Simulation summary

hydroxylated anatase TiO2(001) surface (4.7 terminal OH/nm²), Zr atom (in C6H18N3Zr; bonded to 3 N, and to 3 O of the surface) of the adsorbed product of the step O-H* + Zr(NMe2)4 → O-Zr(NMe2)3* + HNMe2, adsorbate coverage of 0.78 per nm² by r2SCAN+rVV10 (remark: the real surface's full reconstruction is left out; the product may have lower forms) → shortest Zr-N bond distance 2.07 angstrom, longest Zr–N bond length 2.36 angstrom, length of the shortest bond from zirconium to surface oxygen 1.98 angstrom, longest Zr–O(surf) bond length 2.29 angstrom, vertical distance above the highest heavy atom of the adsorbate-free surface 0.4 angstrom